First-principles data

An O atom (bonded to 2 In, 1 Ga and 1 Zn; 3.16 Å from the defect) (the lower in coupling of 2 such) at an O vacancy holding one H (charge -1; as H on metal; the missing O was bonded to 1 Ga and 3 Zn; nearest metals Zn at 1.8 Å, Zn at 1.9 Å, Zn at 2.0 Å, Ga at 3.0 Å and In at 3.3 Å) in InGaZnO4 in the amorphous phase was studied in HSE06 on r2SCAN geometries (remark: such values missed their lab check; a learned potential made the glass; it may ionize in a larger cell; metals trap two of the electrons, and in HSE06 such forms are almost never as stable as charge +1), where its quadrupole coupling C_Q of ¹⁷O equals -2.99 MHz.
Within r2SCAN+rVV10, one Ta atom on defect-free freestanding single-layer 1T-SnS2 (at its adsorption site) (remark: this method missed its lab check) is found to have a distance from the sheet's mid-plane of 1.81 Å.
Within ωB97X-D3(BJ), gaseous SeI⁺ (triplet, cation of: selenium monoiodide) is found to have a zero-point energy of 0.021 eV and a harmonic wavenumber of 347 cm-1.
the vapor-phase elimination of atomic Cl from YCl3(CO) to give YCl2(CO) was studied in ωB97M-V//ωB97X-D3(BJ) (remark: not checked against measurements), where its bond dissociation energy at 0 K equals 5.13 eV.
Within r2SCAN+rVV10, the reaction Si-O + HF → Si-F + H-O of one molecule with one Si-O bond in non-crystalline SiO2 of normal mass density from a bond-switching simulation (one representative site, d(Si–O) = 1.62 Å, ∠Si–O–Si = 157°, attacked Si bound to 4 O, leaving O to 2 Si) (remark: the glass is a bond-switching model) is found to have a zero-point correction to the energy of the molecule beside the bond before it reacts (relative to the free gas and the empty glass) of 0.07 eV, a zero-point correction to the transition-state energy (relative to the free gas and the empty glass) of 0.01 eV and a zero-point correction to the reaction energy (from the free gas and the empty glass) of 0.11 eV.
Within rev-vdW-DF2, the reaction RhI3* → RhI2* + I* on Rh(111) is found to have a Rh-I distance in the transition state (breaking bond) of 3.08 Å, a magnitude of the transition state's imaginary frequency (rigid slab) of 33 cm-1, a net Bader charge on the adsorbate in the transition state of -0.10 e and a zero-point correction to the forward barrier of -0.01 eV.
Within GGA-PBEsol, tetragonal (P42/nmc) ZrO2 with Ge on 6.25% of the cation sites (clamped to the polar phase's (001) plane at -3% biaxial strain, in its own lowest orientation, one quasi-random Zr30Ge2O64 cell) (remark: not checked against measurements) is found to have a mean optical permittivity of 5.47.
Within r2SCAN+rVV10, a Cl atom (bonded to Si, and to Ti of the surface; Cl-Si 2.39 Å, Cl-surface Ti 2.50 Å; one of 2 alike) of intact adsorbed Si(nPr)Cl3 on pristine TiN (100) facet (surface coverage 0.86 nm⁻²) (remark: at best metastable, as a reacted form is lower; a bond of the surface opens) is found to have a height above the adsorbate-free surface's top heavy atom of 2.4 Å.
aqueous [WO(C3H4O3)(OH)2(H2O)] (distorted octahedral, singlet, ligand bound by 1 alcohol O and 1 carboxyl O; ligand, in any protonation state: L-lactate) was studied in ωB97M-V/SMD//B3LYP-D4 with no outer waters, where its Wiberg bond order from W to the ligand's alcohol O equals 0.83, its Wiberg bond order from W to the ligand's carboxyl O equals 0.51, its Wiberg bond order from W to oxo equals 1.80, its lowest Wiberg bond order from W to hydroxide equals 0.89, its highest Wiberg bond order from W to hydroxide equals 0.91 and its Wiberg bond order from W to water equals 0.19.
Re substituting for Mo at the Σ5 (310)[001] symmetric tilt grain boundary in bcc Mo (1 Re atom per 0.31 nm² of GB, loaded normal to the GB at 0 K, lateral dimensions fixed, 52-site bicrystal, minimum width 5.2 Å, GB spacing 13 Å, strain relative to the clean bicrystal length, tension positive) was studied in r²SCAN, where its normal stress (at 0% strain) equals 0.3 GPa, its normal stress (at 3% strain) equals 11.8 GPa, its normal stress (at 6% strain) equals 20.9 GPa, its normal stress (at 9% strain) equals 27.7 GPa, its normal stress (at 10.5% strain) equals 27.8 GPa and its normal stress (at 11.25% strain) equals 26.9 GPa.
the tetragonal P42/nmc phase of ZrO2 with Ge on 3.12% of the cation sublattice and charge-uncompensated vacancies on 1.56% of the O sublattice (unstressed, disorder represented by a single Zr31GeO63 quasirandom cell) was studied in r2SCAN+rVV10, where its density equals 6.049 g/cm³ and its effective polar phonon frequency equals 219 cm-1.
Within HSE06 on r2SCAN geometries, a Ga atom (bonded to 4 O at 1.85 to 1.90 Å) in non-crystalline In–Ga–Zn oxide with [In]:[Ga]:[Zn] = 2:2:1 (quenched, defect-free, sample ID 3) (remark: such values missed their lab check; a learned potential made the glass; the sign means little, as η is near 1) is found to have a quadrupole coupling C_Q of ⁷¹Ga of 14.3 MHz.